Q: What does SOGGA give for BaAuIn2Ge (space group Fmm2)?
A: The density of states within about 0.4 eV of the Fermi level is 0.362 states/eV per atom.